Calculated properties

compound & case & theory & remark & result \\
\hline
PuBr3-type DyCl3(001)/monoclinic HfS3(001) stack & - & r2SCAN+rVV10 & - & work of separation per unit area 0.20 J m⁻²; shortest nearest-neighbor distance across the interface 3.41 angstrom; interface dipole potential step ΔV 0.06 eV \\
P6/mmm NbB2(10-11) on Fm-3m RbH(100) & - & r2SCAN+rVV10 & - & shortest nearest-neighbor distance across the interface 1.94 angstrom; interface dipole potential step ΔV 3.84 eV \\
largely disordered Zn3Ca on amorphous Al2O3 with 7 O/nm² between them & - & r2SCAN with HSE06 band edges & a learned potential made the glass; doubtful & hole Schottky barrier 4.441 eV \\
Ga2AsP/ZrO2 interface & - & r2SCAN meta-GGA & a learned potential made the glass; this method failed its lab check & insulator mass density ρ 5.262 g cm⁻³; ε∞ of the gate dielectric 4.525 \\
Pnma IrGe(001) on Cmc21 Ge2ON2(110) & - & r2SCAN+rVV10 & this method failed a lab check: work of separation & work of separation per unit area 2.25 J m⁻² \\
Ia-3 In2O3(110) on P42/nmc ZrO2(100) & - & r2SCAN+rVV10 with HSE06 band edges & - & band offset VBM(In2O3) − VBM(ZrO2) -0.08 eV; band offset CBM(In2O3) − CBM(ZrO2) -3.17 eV \\
Mg(0001) bonded to TiSi2(111) (C49 structure) & - & r2SCAN+rVV10 & this method failed its lab check & interface separation energy 1.65 J m⁻²; work of adhesion Wad (at most 2γ_metal) 1.33 J m⁻²; Young contact angle θY 0 ° \\
4H-SiC/Sc0.8Nb0.2O1.24N0.31 interface & - & r2SCAN with hybrid band edges & a learned potential made the glass & valence band discontinuity (hole barrier) 1.627 eV \\
TaN(10-10) [P-62m]/tetragonal TeO2(110) stack & - & r2SCAN+rVV10 & this method failed a lab check: work of separation & work of separation per unit area 3.20 J m⁻² \\
Sb(0001) bonded to Ta2O5(100) (B-type pentoxide type) & - & r2SCAN+rVV10 & - & separation between the metal and substrate slabs 2.90 angstrom \\
film of trigonal AgScSe2(10-12) on tetragonal LaCuOSe(101) & - & r2SCAN+rVV10 with HSE06 band edges & - & band offset VBM(AgScSe2) − VBM(LaCuOSe) 0.24 eV; band offset CBM(AgScSe2) − CBM(LaCuOSe) -1.04 eV \\
monoclinic ScAl3N4(010) [wurtzite (11-20)]/tetragonal TlSe(110) stack & - & r2SCAN+rVV10 & - & work of separation per unit area 0.49 J m⁻²; shortest nearest-neighbor distance across the interface 2.58 angstrom; interface dipole potential step ΔV 0.02 eV \\
MoAl5 on top of InAlAs2(001) & - & r2SCAN meta-GGA & - & energy per unit interface area 1.07 J m⁻² \\
Fm-3m LaSe(100) on Fddd Sc2S3(001) & - & r2SCAN+rVV10 & this method failed a lab check: work of separation & work of separation per unit area 1.04 J m⁻² \\
TiSi on CdZnTe2(110) & - & r2SCAN meta-GGA & - & energy per unit interface area 0.83 J m⁻² \\
film of tetragonal ZnSnAs2(100) on tetragonal ZnSnP2(100), fit 2 & - & HSE06 hybrid DFT & not checked against measurements & band offset VBM(ZnSnAs2) − VBM(ZnSnP2) 0.45 eV; band offset CBM(ZnSnAs2) − CBM(ZnSnP2) -0.61 eV \\
CdSSe (12.5% Se)/InP grown on InP(110) & - & HSE06+SOC & - & band offset VBM(CdS0.875Se0.125) − VBM(InP) -0.798 eV; calculated bandgap of CdS0.875Se0.125 1.971 eV; calculated bandgap of InP 1.384 eV \\
Cl_i at the Ge/Si(110) heterointerface & 0.8×10¹⁴ atoms/cm² & r2SCAN meta-GGA & another sort of site lies lower & E_seg (from bulk Si) -0.24 eV; E_seg (from bulk Ge) -0.01 eV \\
single-layer MoS2/Al0.6Ga0.4O1.5 interface & - & dielectric-dependent PBE0 & a learned potential made the glass; this method failed its lab check & calculated gate dielectric bandgap 6.086 eV \\
Pb(111) bonded to ZnO(11−20) (wurtzite type) & - & r2SCAN+rVV10 with HSE06 band edges & - & electron Schottky barrier 0.00 eV \\
RuW on amorphous ZrO2 & - & r2SCAN meta-GGA & a learned potential made the glass & vacuum WF of the gate electrode with the dielectric removed 4.356 eV; work of separation with slabs frozen at the interface geometry 2.618 J m⁻² \\
Ag(001) bonded to ZrO2(001) (tetragonal zirconia structure) & - & r2SCAN+rVV10 with HSE06 band edges & - & electron Schottky barrier 0.98 eV \\
crystalline NbN/Al2O3 stack, with 7 O/nm² at the interface & - & r2SCAN meta-GGA & a learned potential made the glass; this method failed its lab check & EWF 5.949 eV \\
crystalline Cu3Ir on amorphous HfSiO4 with 2 O/nm² between them & - & r2SCAN with HSE06 band edges & a learned potential made the glass; doubtful & hole Schottky barrier 3.231 eV \\
triclinic HfZrO4(101) [baddeleyite (-101)]/hexagonal ZnO(10-10) stack & - & r2SCAN+rVV10 & - & work of separation per unit area 1.86 J m⁻²; shortest nearest-neighbor distance across the interface 1.98 angstrom; interface dipole potential step ΔV 0.40 eV \\
Sb substituting for As at the AlAs/GaAs(001) heterointerface & 1.56×10¹⁴ atoms/cm² & r2SCAN meta-GGA & - & E(As site, bulk GaAs) − E(main interface site) 0.00 eV; dopant energy when replacing arsenic in the seventh atomic layer on the GaAs side, referenced to the principal interface site 0.00 eV; site energy for As-site substitution in the third atomic plane of GaAs (referenced to the main interfacial site) 0.00 eV; ΔE vs. main interface site (As site, GaAs atomic layer 1) 0.16 eV; energy change on moving the impurity from the main interface site to the As site in the second atomic layer of AlAs 0.31 eV; E(As site, bulk AlAs) − E(main interface site) 0.31 eV \\
Rh(111) bonded to Mg-terminated KMgF3(001) (cubic perovskite type) & - & r2SCAN+rVV10 with HSE06 band edges & - & electron Schottky barrier 4.82 eV \\
Pb(111) on B-ended ReB2(0001) (rhenium diboride structure) & - & r2SCAN+rVV10 & - & interface separation energy 0.88 J m⁻²; work of adhesion Wad (at most 2γ_metal) 0.88 J m⁻²; Young contact angle θY 28 °; separation between the metal and substrate slabs 2.63 angstrom \\
orthorhombic PtO2(010)/B3 AlSb(110) stack & - & r2SCAN+rVV10 & - & work of separation per unit area 3.61 J m⁻²; shortest nearest-neighbor distance across the interface 1.76 angstrom; interface dipole potential step ΔV 2.80 eV \\
Al0.5Ga0.5N/Al0.9375Ga0.0625N on AlN(0001) & - & HSE06+SOC & - & band offset CBM(Al0.9375Ga0.0625N) − CBM(Al0.5Ga0.5N) 0.679 eV; calculated bandgap of Al0.5Ga0.5N 4.367 eV; calculated bandgap of Al0.9375Ga0.0625N 5.474 eV \\
I4/mmm HfH2(101) on I4/mcm SrS2(112) & - & r2SCAN+rVV10 & - & shortest nearest-neighbor distance across the interface 2.33 angstrom; interface dipole potential step ΔV 0.90 eV \\
tetragonal Ti3Ge(100)/B1 NaH(100) interface & - & r2SCAN+rVV10 with HSE06 band edges & this method failed a lab check: a barrier's change between two metals on one substrate & electron Schottky barrier 1.43 eV; hole Schottky barrier 3.47 eV \\